{"formula": "bare tetragonal SrTiO3(001), SrO-ended", "case": "ordered monolayer of the alcohol C10H5F17O (R-OH → RO* + H*, R = 1H,1H,2H,2H-perfluorodecyl, H* on a surface anion), packing density 2.2 molecules/nm², 2 per supercell", "xc": "rev-vdW-DF2", "remark": "this kind of calculation missed its lab check; such changes were mostly too negative", "change in work function after coating, taken as the vacuum-level step with band bending neglected [eV]": 1.46}
{"formula": "pristine Pt(111)", "case": "ordered monolayer of the phosphonic acid C8H19O3P (R-PO(OH)2 → RPO3* + H2, R = octyl), packing density 4.28 molecules/nm², 2 per supercell", "xc": "BEEF-vdW on rev-vdW-DF2 geometries", "remark": "this kind of calculation missed its lab check; such changes were mostly too negative", "work function change upon coating [eV]": -1.35}
{"formula": "clean α-Al2O3(0001) surface", "case": "ordered monolayer of the carboxylic acid C5H10O2 (R-COOH → RCOO* + H*, R = butyl, H* on a surface anion), packing density 3.41 molecules/nm², 2 per supercell", "xc": "BEEF-vdW on rev-vdW-DF2 geometries", "remark": "this kind of calculation missed its lab check; such changes were mostly too negative", "change in work function after coating, taken as the vacuum-level step with band bending neglected [eV]": -0.64}
{"formula": "pristine Mo(110)", "case": "ordered monolayer of the carboxylic acid C7H5F9O2 (R-COOH → RCOO* + ½ H2, R = 1H,1H,2H,2H-perfluorohexyl), packing density 2.86 molecules/nm², 1 per supercell", "xc": "r2SCAN+rVV10 on rev-vdW-DF2 geometries", "remark": "this kind of calculation missed its lab check; such changes were mostly too negative; a carboxylate has bent over, and binds through its carbon too", "work function change upon coating [eV]": 0.59}
{"formula": "uncoated AlN(10-10) substrate", "case": "ordered monolayer of the phosphonic acid C6H6F9O3P (R-PO(OH)2 → RPO3H* + H*, R = 1H,1H,2H,2H-perfluorohexyl, H* on a surface anion), packing density 2.16 molecules/nm², 1 per supercell", "xc": "BEEF-vdW on rev-vdW-DF2 geometries", "remark": "this kind of calculation missed its lab check; such changes were mostly too negative; protons moved, so the layer isn't quite the equation's product", "change in work function after coating, taken as the vacuum-level step with band bending neglected [eV]": 1.41}
{"formula": "uncoated NiAl(110) substrate", "case": "ordered monolayer of the phosphonic acid C10H6F17O3P (R-PO(OH)2 → RPO3H* + ½ H2, R = 1H,1H,2H,2H-perfluorodecyl), packing density 3.46 molecules/nm², 2 per supercell", "xc": "optB88-vdW on rev-vdW-DF2 geometries", "remark": "this kind of calculation missed its lab check; such changes were mostly too negative; noisy by about 0.05 eV", "work function change upon coating [eV]": -0.42}
{"formula": "uncoated ZrN(100) substrate", "case": "ordered monolayer of the carboxylic acid C5H10O2 (R-COOH → RCOO* + ½ H2, R = butyl), packing density 4.77 molecules/nm², 1 per supercell", "xc": "r2SCAN+rVV10 on rev-vdW-DF2 geometries", "remark": "this kind of calculation missed its lab check; such changes were mostly too negative", "work function change upon coating [eV]": 0.25}
{"formula": "uncoated beta-Ga2O3(010)", "case": "ordered monolayer of the thiol C4H10S (R-SH → RS* + H*, R = butyl, H* on a surface anion), packing density 1.46 molecules/nm², 1 per supercell", "xc": "optB88-vdW on rev-vdW-DF2 geometries", "remark": "this kind of calculation missed its lab check; such changes were mostly too negative", "change in work function after coating, taken as the vacuum-level step with band bending neglected [eV]": -1.51}